{"formula": "CH₂C(O)NC* + O* → CHC(O)NC* + OH* step on the (101̄5) surface of Ru", "xc": "harmonic transition-state theory on rev-vdW-DF2", "remark": "this method missed its lab check on barriers", "log10 of the forward rate constant in s⁻¹ (200 °C, per site at unit coverages)": -1.7, "log10 of the forward rate constant in s⁻¹ (300 °C, per site at unit coverages)": 0.9, "log10 of the forward rate constant in s⁻¹ (400 °C, per site at unit coverages)": 2.7, "log10 of the backward rate constant in s⁻¹ (300 °C, per site at unit coverages)": 5.2}
{"formula": "MoOBr₃* → MoOBr₂* + Br* on Mo(110)", "xc": "harmonic transition-state theory on RPBE//rev-vdW-DF2", "remark": "further bonds break past the saddle", "log10 of the forward rate constant in s⁻¹ (200 °C)": 11.7, "log10 of the forward rate constant in s⁻¹ (300 °C)": 11.8, "log10 of the forward rate constant in s⁻¹ (400 °C)": 11.9, "log10 of the backward rate constant in s⁻¹ (300 °C, per site at unit coverages)": 10.2}